a MoSi2-type TaNi2(001)/monoclinic Al2O3(100) stack, coincidence cell 2 was studied in r²SCAN+rVV10 (remark: this method failed a lab check: work of separation), where its W_sep equals 0.709 J m⁻².
P6/mmm NbAu2(10-10) on P63/mmc Ru(0001) was studied in r²SCAN+rVV10, where its W_sep equals 5.12 J m⁻², its shortest interatomic distance across the interface equals 2.60 angstrom and its work function difference (NbAu2 minus Ru) equals -1.04 eV.
Within r²SCAN+rVV10, F-43m YPtSb(110) on Fd-3m Si(110) is found to have a W_sep of 2.02 J m⁻², a shortest interatomic distance across the interface of 2.40 angstrom and an interface dipole Δ of -1.27 eV.
Fm-3m Au(110) on Pnma P2O5(100) was studied in r²SCAN+rVV10 (remark: this method failed a lab check: work of separation), where its W_sep equals 0.250 J m⁻².
Within r²SCAN+rVV10, a hexagonal Nb4AlC3(0001)/Pu2C3-type Y2C3(110) stack is found to have a W_sep of 2.76 J m⁻², a shortest interatomic distance across the interface of 2.05 angstrom and a work function difference (Nb4AlC3 minus Y2C3) of 1.83 eV.
Within r²SCAN+rVV10, P213 OsSi(110) on F-43m ZnS(110) is found to have a W_sep of 1.14 J m⁻², a shortest interatomic distance across the interface of 2.09 angstrom and an interface dipole Δ of 0.771 eV.
P2/c InTaO4(11-1) on Pnma BiCuS2(001) was studied in r²SCAN+rVV10, where its W_sep equals 0.740 J m⁻², its shortest interatomic distance across the interface equals 2.01 angstrom and its interface dipole Δ equals 0.0854 eV.
Within r²SCAN+rVV10, a fcc Pt(100)/tetragonal Y2BiO2(001) stack, coincidence cell 2 is found to have a W_sep of 4.31 J m⁻², a shortest interatomic distance across the interface of 3.08 angstrom and a work function difference (Pt minus Y2BiO2) of 1.77 eV.
Within r²SCAN+rVV10, a cubic Ir(110)/tetragonal Ga2Te5(101) stack (remark: this method failed a lab check: work of separation) is found to have a W_sep of 3.23 J m⁻².
an AlB2-type YSi2(10-10)/cubic RuAl(110) stack was studied in r²SCAN+rVV10, where its W_sep equals 3.76 J m⁻², its shortest interatomic distance across the interface equals 2.22 angstrom and its work function difference (YSi2 minus RuAl) equals -0.161 eV.
a tetragonal BaWO4(001)/cubic InP(100) stack was studied in r²SCAN+rVV10, where its W_sep equals 0.812 J m⁻², its shortest interatomic distance across the interface equals 2.37 angstrom and its interface dipole Δ equals -0.884 eV.
Within r²SCAN+rVV10, a B2 TbMg(100)/orthorhombic YCuS2(101) stack (remark: this method failed a lab check: work of separation) is found to have a W_sep of 2.22 J m⁻².
Ta(110) in contact with LaOBr(001) was studied in r²SCAN+rVV10 (remark: this method failed a lab check: a work of adhesion's change between two substrates), where its W_sep equals 0.520 J m⁻², its work of adhesion (lesser of the work of separation and twice the metal surface energy) equals 0.521 J m⁻² and its Young contact angle θY equals 145 deg.
Within r²SCAN+rVV10, a cubic PtAl(100)/monoclinic MoO2(010) stack is found to have a W_sep of 1.38 J m⁻², a shortest interatomic distance across the interface of 1.79 angstrom and a work function difference (PtAl minus MoO2) of -1.53 eV.
Within r²SCAN+rVV10, a cubic AlSb(110)/chalcopyrite MgGeAs2(100) stack is found to have a W_sep of 0.945 J m⁻², a shortest interatomic distance across the interface of 2.40 angstrom and an interface dipole Δ of 0.576 eV.
Within r²SCAN+rVV10, R-3m KErS2(10-14) on Fm-3m SrF2(110), fit 2 is found to have a W_sep of 0.849 J m⁻², a shortest interatomic distance across the interface of 2.26 angstrom and an interface dipole Δ of 1.72 eV.
a rhombohedral AgScO2(0001)/monoclinic BaBiO3(20-1) stack was studied in r²SCAN+rVV10, where its W_sep equals 1.83 J m⁻², its shortest interatomic distance across the interface equals 2.04 angstrom and its interface dipole Δ equals -0.180 eV.
Within r²SCAN+rVV10, a TiO2(101) [I4_1/amd]/orthorhombic MoO3(100) stack, coincidence cell 2 is found to have a W_sep of 0.319 J m⁻², a shortest interatomic distance across the interface of 2.39 angstrom and an interface dipole Δ of 0.635 eV.
Within r²SCAN+rVV10, a cubic SrO(100)/tetragonal Ba4Sb2O(001) stack is found to have a W_sep of 0.576 J m⁻², a shortest interatomic distance across the interface of 2.65 angstrom and an interface dipole Δ of -1.10 eV.
Within r²SCAN+rVV10, a L12 NbIr3(110)/cubic MgTe2(110) stack (remark: this method failed a lab check: work of separation) is found to have a W_sep of 3.01 J m⁻².
a hexagonal Sr(10-10)/bcc Nb(110) stack was studied in r²SCAN+rVV10, where its W_sep equals 1.73 J m⁻², its shortest interatomic distance across the interface equals 3.03 angstrom and its work function difference (Sr minus Nb) equals -2.07 eV.
a rhombohedral RbTbSe2(10-14)/hexagonal MnTe(10-12) stack was studied in r²SCAN+rVV10, where its W_sep equals 0.691 J m⁻², its shortest interatomic distance across the interface equals 2.66 angstrom and its interface dipole Δ equals -1.21 eV.
Fm-3m Co(110) on P63/mmc MoTe2(0001) was studied in r²SCAN+rVV10 (remark: this method failed a lab check: work of separation), where its W_sep equals 1.20 J m⁻².
a cation-ordered rock-salt Li3NbO4(100)/tetragonal Ba3TiS5(001) stack was studied in r²SCAN+rVV10, where its W_sep equals 0.659 J m⁻², its shortest interatomic distance across the interface equals 2.43 angstrom and its interface dipole Δ equals 0.549 eV.
a hcp Lu(0001)/hexagonal MoS2(0001) stack, coincidence cell 2 was studied in r²SCAN+rVV10 (remark: this method failed a lab check: work of separation), where its W_sep equals 1.91 J m⁻².
Within r²SCAN+rVV10, Fm-3m YP(100) on F-43m GaP(100), fit 2 (remark: this method failed a lab check: work of separation) is found to have a W_sep of 1.26 J m⁻².
a monoclinic MgWO4(11-1)/tetragonal HgCdTe2(001) [zincblende (100)] stack was studied in r²SCAN+rVV10, where its W_sep equals 0.330 J m⁻², its shortest interatomic distance across the interface equals 2.65 angstrom and its interface dipole Δ equals 0.161 eV.
Within r²SCAN+rVV10, a cubic LaN(100)/cubic Si(110) stack, coincidence cell 4 is found to have a W_sep of 1.43 J m⁻², a shortest interatomic distance across the interface of 1.76 angstrom and an interface dipole Δ of -2.80 eV.
an orthorhombic NbB(010)/cubic LaZn(110) stack was studied in r²SCAN+rVV10, where its W_sep equals 3.26 J m⁻², its shortest interatomic distance across the interface equals 2.60 angstrom and its work function difference (NbB minus LaZn) equals 1.23 eV.
a cubic MgS(100)/C-type Dy2O3(110) stack was studied in r²SCAN+rVV10, where its W_sep equals 0.807 J m⁻², its shortest interatomic distance across the interface equals 2.00 angstrom and its interface dipole Δ equals 1.56 eV.
Within r²SCAN+rVV10, a hexagonal Ti(0001)/hexagonal NbN(10-10) stack, coincidence cell 2 is found to have a W_sep of 4.86 J m⁻², a shortest interatomic distance across the interface of 1.89 angstrom and a work function difference (Ti minus NbN) of -0.932 eV.
Within r²SCAN+rVV10, a hexagonal Tm(10-10)/tetragonal MoO2(101) stack is found to have a W_sep of 5.71 J m⁻² and a shortest interatomic distance across the interface of 2.08 angstrom.